Calculated properties

compound & symmetry & functional & band gap calculated with r2SCAN including spin-orbit coupling [eV] & r2SCAN topological gap [eV] \\
\hline
stannite HgCu$_{2}$SiTe$_{4}$ & I-42m, No. 121 & r²SCAN with spin-orbit coupling & 0.15 & 0.00 \\